- neutral Cl atom interacting with a second neutral Cl atom in vacuum, lowest state found, V(r)/(Z_1Z_2e²/4πε_0r): scalar-relativistic r2SCAN (remark: not checked against measurements) screening function (1.6 Å apart) 0.000183, screening function (1.8 Å apart) -0.000895, screening function (2 Å apart) -0.00124